Simulation summary

Calculations on rhombohedral HfZrCN in #160 with PBE yield an E_form of -1.4 eV atom⁻¹.

With optB88-vdW, we obtain for rhombohedral Ga5P2As3 in #160 (remark: doubtful: it includes the strain energy of another functional's geometry) an E_form of -0.4 eV atom⁻¹.

Calculations on rhombohedral Al2CO in #160 with WC (remark: doubtful: it includes the strain energy of another functional's geometry) yield an E_form of -1.1 eV atom⁻¹.

With LDA, we obtain for MgGa2Sb2 in R-3m an E_form of -0.1 eV atom⁻¹.

Calculations on rutile HfO2 with SevenNet-0 (machine-learned potential) yield an E_form of -3.6 eV atom⁻¹. In the lab, HfO2 (monoclinic, P21/c) shows a formation enthalpy of -1144.7 kJ/mol (298 K).

With MACE-MPA-0 (machine-learned potential), we obtain for AuBe5-type HfNi5 an E_form of -0.3 eV atom⁻¹.

Calculations on a sheet of TiSnS2Se2 with PBEsol yield an E_form of -0.7 eV atom⁻¹.

With PBEsol, we obtain for NbTiO4 in Pmn21 an E_form of -2.9 eV atom⁻¹.

Calculations on tetragonal CaAuNiP2 in #119 with MACE-MPA-0 (machine-learned potential) yield an E_form of -0.5 eV atom⁻¹.

Calculations on orthorhombic ScWPt2 in #38 with PBEsol yield an E_form of -0.6 eV atom⁻¹.

Calculations on hexagonal Ga2SeS in #187 with PBE+D3(BJ) yield an E_form of -0.6 eV atom⁻¹.

With r2SCAN, we obtain for rhombohedral YAlO3 in #167 (remark: doubtful: it includes the strain energy of another functional's geometry) an E_form of -3.7 eV atom⁻¹. Experimentally, YAlO3 (perovskite, Pnma) has a formation enthalpy of -1813.4 kJ/mol (298 K).

Calculations on orthorhombic ZrSiGe2 in #38 with r2SCAN+SOC (remark: doubtful: it includes the strain energy of another functional's geometry) yield an E_form of -0.1 eV atom⁻¹.

Calculations on Ga2NP in P3m1 with PET-MAD-S 1.6 (machine-learned potential) yield an E_form of -0.3 eV atom⁻¹.

With PBE, we obtain for LaZn2AlAs in P4/nmm an E_form of -0.5 eV atom⁻¹.

Calculations on tetragonal Pd3Pt5 in #139 with PET-OMat-S (machine-learned potential) yield an E_form of 0.0 eV atom⁻¹.

With PBE, we obtain for trigonal Sb2GaP2As in #156 an E_form of 0.1 eV atom⁻¹.

Calculations on monoclinic Cr2S3O10 in #11 with PBE+U yield an E_form of -1.8 eV atom⁻¹.

Calculations on Cr3GaO in Pm-3m with PBEsol yield an E_form of -0.5 eV atom⁻¹.

Calculations on monoclinic Zn2InAl3O8 in #8 with PBEsol yield an E_form of -2.4 eV atom⁻¹.

Calculations on monoclinic Th2MnN3 in #12 with r2SCAN yield an E_form of -1.6 eV atom⁻¹.

Calculations on LuLa4Sc3Si4 in C2/m with PBE (remark: doubtful: it includes the strain energy of another functional's geometry) yield an E_form of -0.6 eV atom⁻¹.

Calculations on IrPt2 in Immm with PBE yield an E_form of 0.1 eV atom⁻¹.

With LDA, we obtain for tetragonal GeSb2S4 in #119 an E_form of -0.3 eV atom⁻¹.